DFT results

Crystal & Symmetry & System & Functional & Remark & Result \\
\hline
ScHf2TaO8 (scandium hafnium tantalum oxide) & I-4, no. 82 & +2% isotropic strain within the (001) plane & rSCAN & doubtful & hole mass (harmonic mean over directions) 1.648 m_e \\
Ga5Al3P4As4 & R3m, no. 160 & +2% isotropic strain within the (10-10) plane & PBEsol+D3(BJ) & - & hole mass (harmonic mean over directions) 0.187 m_e \\
CsInS3 (cesium indium sulfide) & P2_1/c, no. 14 & - & DFT-PBEsol & - & hole mass (harmonic mean over directions) 1.859 m_e \\
CdZnTe2 (cadmium zinc telluride) & R3m, no. 160 & (0001) in-plane biaxial strain of +2%, no out-of-plane cell relaxation & DFT (LDA) & - & hole mass (harmonic mean over directions) 0.154 m_e; energy relative to the unstrained cell 8.307 meV/atom; mean in-plane stress, positive in tension 2.066 GPa \\